Computed values

LAK on r2SCAN geometries run on amorphous Ga-Zn-O with Ga:Zn = 1:1, Zn atom (bonded to 5 O; 2.01 Å from the defect) at an O vacancy (charge +2; the missing O was bonded to 2 Ga and 1 Zn; nearest metals Zn at 2.0 Å, Ga at 2.2 Å, Ga at 2.9 Å, Zn at 3.3 Å and Ga at 3.5 Å) (remark: such values missed their lab check; a learned potential made the glass) finished: quadrupole coupling C_Q of ⁶⁷Zn = -15.8 MHz
r²SCAN run on amorphous Ga-Zn-O with Ga:Zn = 1:5, Zn atom (bonded to 4 O; 3.84 Å from the defect) at an O vacancy holding one H (charge -1; as H on metal; the missing O was bonded to 2 Ga and 1 Zn; nearest metals Ga at 1.6 Å, Zn at 2.0 Å, Ga at 2.9 Å, Zn at 3.0 Å and Zn at 3.3 Å) (remark: such values missed their lab check; a learned potential made the glass; metals trap two of the electrons, and in HSE06 such forms are almost never as stable as charge +1) finished: quadrupole coupling C_Q of ⁶⁷Zn = 26.9 MHz, field-gradient asymmetry η = 0.46
LAK on r2SCAN geometries run on amorphous In-Zn-O with In:Zn = 1:2, Zn atom (bonded to 4 O; 3.20 Å from the defect) at interstitial H (charge -1; as H on metal; nearest metals Zn at 1.7 Å, Zn at 1.8 Å, In at 2.9 Å, Zn at 3.0 Å and Zn at 3.2 Å) (remark: such values missed their lab check; a learned potential made the glass; usually not the lowest form at this charge) finished: quadrupole coupling C_Q of ⁶⁷Zn = 45.3 MHz
LAK on r2SCAN geometries run on amorphous In-Zn-O with In:Zn = 1:5, Zn atom (neighbours O at 1.87, 1.93 and 2.15 Å; H at 1.76 Å; nearest metal Zn at 2.58 Å; 1.76 Å from the defect) at an O vacancy holding one H (charge -1; as H on metal; the missing O was bonded to 4 Zn; nearest metals Zn at 1.9 Å, Zn at 1.9 Å, Zn at 2.0 Å, Zn at 2.5 Å and In at 3.0 Å) (remark: such values missed their lab check; a learned potential made the glass; it may ionize in a larger cell; metals trap two of the electrons, and in HSE06 such forms are almost never as stable as charge +1) finished: quadrupole coupling C_Q of ⁶⁷Zn = -27.5 MHz, field-gradient asymmetry η = 0.80
HSE06 on r2SCAN geometries run on amorphous Ga-Zn-O with Ga:Zn = 1:2, Zn atom (bonded to 4 O; 3.78 Å from the defect) at an O vacancy (charge 0; the missing O was bonded to 4 Zn; nearest metals Zn at 1.7 Å, Zn at 1.8 Å, Zn at 2.0 Å, Zn at 3.1 Å and Zn at 3.3 Å) (remark: such values missed their lab check; a learned potential made the glass) finished: quadrupole coupling C_Q of ⁶⁷Zn = 20.0 MHz
HSE06 on r2SCAN geometries run on amorphous In-Ga-Zn-O (In:Ga:Zn = 2:1:3), Zn atom (bonded to 4 O and 1 H; to 4 O without the defect; 2.09 Å from the defect) at an O vacancy holding one H (charge -1; as H on metal; the missing O was bonded to 1 In and 2 Zn; nearest metals Zn at 1.2 Å, In at 1.8 Å, Zn at 2.0 Å, Zn at 3.2 Å and Zn at 3.3 Å) (remark: such values missed their lab check; a learned potential made the glass; it may ionize in a larger cell; metals trap two of the electrons, and in HSE06 such forms are almost never as stable as charge +1) finished: quadrupole coupling C_Q of ⁶⁷Zn = -20.7 MHz
r²SCAN run on amorphous In-Zn-O with In:Zn = 1:3, Zn atom (bonded to 4 O at 1.93 to 2.02 Å), undefected host, quenched structure no. 7 (remark: such values missed their lab check; a learned potential made the glass) finished: quadrupole coupling C_Q of ⁶⁷Zn = 17.6 MHz, field-gradient asymmetry η = 0.52
LAK on r2SCAN geometries run on amorphous Ga-Zn-O with Ga:Zn = 2:1, Zn atom (with a share of the trapped electrons; neighbours O at 1.90, 1.97 and 2.03 Å; nearest metal Ga at 2.46 Å; 1.51 Å from the defect) at an O vacancy (charge 0; the missing O was bonded to 2 Ga and 1 Zn; nearest metals Zn at 1.5 Å, Ga at 1.6 Å, Ga at 1.8 Å, Ga at 3.1 Å and Ga at 3.3 Å) (remark: such values missed their lab check; a learned potential made the glass; the sign means little, as η is near 1) finished: quadrupole coupling C_Q of ⁶⁷Zn = 16.1 MHz, field-gradient asymmetry η = 0.93